Computed values

Cs2SnBr4I2 (I4/mmm); SCAN+rVV10 (remark: doubtful: it includes the strain energy of another functional's geometry); heat of formation: -1.5 eV/atom
Cu3Ni (Pmmn, orthorhombic); r2SCAN+rVV10; heat of formation: 0.0 eV/atom
Mo3VHf2Si3 (Amm2, orthorhombic); DFT-r2SCAN; heat of formation: -0.5 eV/atom
Sr2BaSi3O9 (R3m, rhombohedral); DFT-PBEsol; heat of formation: -2.9 eV/atom
HfZr3S6 (C2/m); r2SCAN+SOC (remark: doubtful: it includes the strain energy of another functional's geometry); heat of formation: -1.9 eV/atom
AlGa3PN2As (Pm, monoclinic); DFT-PBEsol; heat of formation: -0.4 eV/atom
Rh2Mg (P63/mmc, hexagonal); rev-vdW-DF2 (remark: doubtful: it includes the strain energy of another functional's geometry); heat of formation: -0.2 eV/atom
YBO2Se (Cmc21); SevenNet-0 (machine-learned potential); heat of formation: -2.5 eV/atom
GaAl5In2Te3SeS4 (Cm, monoclinic); TM (remark: doubtful: it includes the strain energy of another functional's geometry); heat of formation: -0.5 eV/atom
TiNi (Pnma, orthorhombic); DFT (LDA) (remark: doubtful: it includes the strain energy of another functional's geometry); heat of formation: -0.4 eV/atom [measured: TiNi (CsCl type, Pm-3m): formation enthalpy -15.9 kcal/mol (298 K)]
SnW5 (Cmmm, orthorhombic); DFT (LDA) (remark: doubtful: it includes the strain energy of another functional's geometry); heat of formation: 0.3 eV/atom
Ga3Ni9BC2 (P-3m1, trigonal); DFT-HSE06; heat of formation: -0.1 eV/atom